{"formula": "a free-standing (112) film of 8 cation layers cut from tetragonal (P42/nmc) Hf0.5Zr0.5O2", "case": "indexed on a 3.6 × 3.6 × 5.2 Å cell, Hf and Zr in alternate planes, with 1 × (O replaced by 2 Cl) on each face per 37 Å² cell", "xc": "LDA on r2SCAN+rVV10 geometries", "remark": "not checked against measurements; the film left that phase as it relaxed, and what it became depends on the search; rough, as the bare film leaves this phase", "energy change from the bare film (per O replaced by 2 Cl, taking up HCl and giving off H2O, negative if favorable) [eV]": -2.608}